Calculated properties

formula & case & functional & remark & CTL (+4/0) referenced to the VBM of single-layer WS$_2$ [eV] \\
\hline
S_O near the a-HfO$_2$/monolayer WS$_2$ interface & d = 3.0 Å from interface 1 into a-HfO$_2$, local coordination 3 × Hf & HISS & one site in one model; includes a wider rearrangement of the stack; not converged with the cell's size; the same calculation in HSE06 missed its lab check & 1.04 \\